Calculated properties

Al1 N1, pair made of titanium on the aluminum site and yttrium on the aluminum site, charge 0, spin 1/2, about Cs symmetry, nucleus: Al with 4 N at 1.88 to 1.92 Å, 2.99 Å from the atom with the most spin by PBEsol on HSE06 geometries -> quadrupole coupling constant C<sub>Q</sub>(²⁷Al) 2.84 MHz, site spin magnetisation (Voronoi-cell integration) 0.012 electrons
α-Al2O3 in R-3c, Zr on Al's site next to Zr on Al's site, charge -1, spin 1/2, about Ci symmetry, nucleus: Al with 6 O at 1.82 to 1.99 Å, 3.24 Å from the atom with the most spin, mean of 2 alike by PBEsol on HSE06 geometries -> quadrupole coupling constant C<sub>Q</sub>(²⁷Al) -4.10 MHz, site spin magnetisation (Voronoi-cell integration) 0.006 electrons